Computed values

compound; system; method; remark; result
clean Mo(110); one impact of a neutral 50 eV Ar atom, incident at 55° from the normal, on a line that passes 1.26 Å from Mo at the top and 1.00 Å from Mo at the top, slab at 0 K; r2SCAN molecular dynamics; one trajectory, not a mean; "final kinetic energy of the remaining atoms after 313 fs 3.12 eV; ΔPE at the last time step (313 fs) 5.48 eV; heat carried away to the surrounding material via damping during the entire 313 fs simulation 11.39 eV"
clean W(110); one impact of a neutral 5 eV F atom, incident along the normal, on a line that passes 0.87 Å from W at the top and 0.84 Å from W 2.1 Å below the top, slab at 0 K; r2SCAN molecular dynamics; one trajectory, not a mean; "final kinetic energy of the remaining atoms after 239 fs 1.35 eV; ΔPE at the last time step (239 fs) 1.37 eV; heat carried away to the surrounding material via damping during the entire 239 fs simulation 0.36 eV"
Si-CH3-capped amorphous SiO2 with 4.1 groups per nm²; one impact of a neutral 35 eV Ar atom, incident along the normal, on a line that passes 0.98 Å from H 1.2 Å above the top and 1.54 Å from H 1.4 Å above the top, slab at 0 K; r2SCAN molecular dynamics; "the total energy wasn't well conserved; one trajectory, not a mean; a learned potential made the glass"; "final kinetic energy of the remaining atoms after 485 fs 8.79 eV; ΔPE at the last time step (485 fs) 7.82 eV; heat carried away to the surrounding material via damping during the entire 485 fs simulation 19.20 eV"
bare Ge(100) p(2x2) slab with tilted dimers; one impact of a neutral 15 eV Ar atom, incident along the normal, aimed at a point 0.1 Å from the highest Ge atom, on a line that passes 0.10 Å from Ge at the top and 1.87 Å from Ge 1.6 Å below the top, slab at 0 K; r2SCAN molecular dynamics; "the slab is thin for this impact; one trajectory, not a mean"; "final kinetic energy of the remaining atoms after 543 fs 2.53 eV; ΔPE at the last time step (543 fs) 7.68 eV; heat carried away to the surrounding material via damping during the entire 543 fs simulation 3.85 eV"